Computed values

We ran DD-r2SCAN on the iridium interstitial (Irᵢ) in m-HfO₂ (total magnetic moment 1 μB for q = +2 and 0 μB for q = +1) (remark: the host also self-traps holes; such values missed their lab check) and found that its vertical emission energy if radiative (hole capture at charge +1) is 1.90 eV and its vertical photoionization energy (hole release from charge +2) is 3.86 eV.